First-principles data

Cs₂Au₂TeSe₅ [C2]
functional: HSE06
remark: doubtful: it includes the strain energy of another functional's geometry
energy of mixing from CsAuSe3 and CsAuTe3 in the C2/c structure: -8.605 meV/atom

CsAuTe₂Se [C2/c]
functional: LDA
remark: doubtful: it includes the strain energy of another functional's geometry
energy of mixing from CsAuSe3 and CsAuTe3 in the C2/c structure: 10.63 meV/atom